Computed values

InP in F-43m, Sn_In at the In core of the 90° Shockley partial dislocation, Burgers vector 1/6⟨112⟩, line along ⟨110⟩, glide plane (111), core structure: glide set, with the double-period reconstruction, one defect per 16.7 Å of line by HSE06 on r2SCAN geometries (remark: not checked against measurements) → thermodynamically stable defect charge state at the core, E<sub>F</sub> at 64% of the band gap above the VBM 1 e, stable q (bulk site, E<sub>F</sub> 64% of the way from VBM to CBM) 1 e
Si in Fd-3m, interstitial Au at the Lomer edge dislocation, Burgers vector 1/2⟨110⟩, line along ⟨110⟩, glide plane (001), core structure: 5/7 ring, one defect per 15.4 Å of line by HSE06 on r2SCAN geometries (remark: not checked against measurements; the crystal between the cell's cores is strongly sheared) → stable q (core site, E<sub>F</sub> − E<sub>V</sub> = E<sub>g</sub>/2) 0.00 e, most stable charge state in the bulk with the Fermi level at mid-gap 1 e, (+1/0) transition level above the bulk valence band maximum for the defect at the dislocation core 0.57 eV, (0/-1) transition level above the bulk valence band maximum for the defect at the dislocation core 0.68 eV, +1/-1 charge-state transition energy in the bulk crystal, away from the dislocation, referenced to the bulk valence band edge 0.95 eV